r2SCAN predicts that LaScIn in P4/nmm has an imaginary part of the interband dielectric function at 0.5 eV of 34, an imaginary part of the interband dielectric function at 0.75 eV of 28, an imaginary part of the interband dielectric function at 1 eV of 30, an imaginary part of the interband dielectric function at 1.25 eV of 31, an imaginary part of the interband dielectric function at 1.5 eV of 23 and an imaginary part of the interband dielectric function at 2 eV of 18.
r2SCAN+rVV10 gives Rb₂PbGe₂S₆ in #15 a ΔE_hull of 0.0 meV/atom, an E_coh of 3.73 eV/atom, a mass density of 3.86 g/cc and a formation energy per atom including spin-orbit coupling of -0.861 eV/atom.